Calculations on a nanosheet of ordered Hf0.25Zr0.75Se2 (R-3m, rhombohedral) (2-layer stack) with HISS+SOC yield a mean electron mass of 0.35 electron masses.
Calculations on a sheet of Ge3As2P (C2/m) (2 layers) with HSE12s yield a mean electron mass of 0.28 electron masses.
Calculations on ordered Ba0.75Sr0.25O (Cmmm, orthorhombic) with TASK (remark: doubtful) yield a mean electron mass of 0.53 electron masses.
Calculations on PbLiRbCl6 (P312, trigonal) with PBEsol yield a mean electron mass of 1.01 electron masses.
With WC, we obtain for Cd4AtCl7 (P1, triclinic) a mean electron mass of 0.42 electron masses.
Calculations on Sr4Zn2N2AsP (Pm) with r2SCAN yield a mean electron mass of 0.71 electron masses.
With optB88-vdW, we obtain for GaAlAgLiS4 (I-4, tetragonal) a mean electron mass of 0.28 electron masses.
Calculations on a nanosheet of TiHf3S5Se3 (Cm, monoclinic) (1-layer slab) with r²SCAN+D3(BJ) yield a mean electron mass of 0.59 electron masses.
Calculations on CdSiSb2 (I-42d, tetragonal) with GLLB-SC yield a mean electron mass of 0.04 electron masses.
With HSE06, we obtain for Cd2Pb4TeSe5 (C2, monoclinic) a mean electron mass of 0.16 electron masses.
With LDA, we obtain for ordered HfS0.5Se1.5 (Pmn21, orthorhombic) a mean electron mass of 0.49 electron masses.
With HSE06, we obtain for Mg3BN3 (P4/mmm, tetragonal) a mean electron mass of 0.32 electron masses.